| Formula | Space group | Case | Theory | Mean U by linear response [eV] | Mean V to the ligands by linear response [eV] | D share of the valence-band top by PBEsol+U+V [%] |
|---|---|---|---|---|---|---|
| CsFeO2 | P63mc | element: Fe | PBEsol+U+V | 6.70 | 1.84 | 8 |